DFT results

compound; system; method; remark; result
substrate-free TiO₂ film (tetragonal rutile, P42/mnm) with (110) orientation and 4 layers of cations; 2×1 surface cell, 1 × (3 oxygen atoms replaced by 2 nitrogen atoms) on each face per 38 Å² cell; HSE06 on r²SCAN+rVV10 geometries; not checked against measurements; "surface energy γ (mean of both faces, relative to the crystal and free NH3 and H2O at 0 K) 2.37 J m-2; total energy change from the clean film per replacement of 3 O by 2 N, with NH₃ uptake and H₂O release (exothermic if negative) 4.512 eV; magnitude of the vacuum-level step across the film 0.00 eV; shift in bulk-based ionization potential from the bare-slab value (averaged over both surfaces) -1.00 eV"
isolated slab with 3 metal-atom layers built from bulk ferroelectric Pca21 Hf₀.₅Zr₀.₅O₂ in the (100) orientation; polarization along the c axis, alternating Hf/Zr layers, bare surfaces; r²SCAN+rVV10; "not checked against measurements; it may have no barrier to the lower form; only metastable"; "surface energy γ (mean of both faces) 2.25 J m-2; energy measured from that of the bulk P21/c monoclinic structure 1232.3 meV per cation; E_rel with respect to the lowest minimum located for this film 263 meV per cation; E_vac at the face with positive polarisation charge referenced to E_vac at the face with negative polarisation charge -0.12 eV"
a free-standing (011) film of 7 cation layers cut from non-polar orthorhombic (Pbcn) ZrO2; indexed on a 5.0 × 5.6 × 5.2 Å cell, bare; r²SCAN+rVV10; "not checked against measurements; the Pbcn crystal isn't quite a minimum; it may have no barrier to the lower form; only metastable"; "surface energy γ (mean of both faces) 1.88 J m-2; E_rel with respect to the lowest minimum located for this film 28 meV per cation"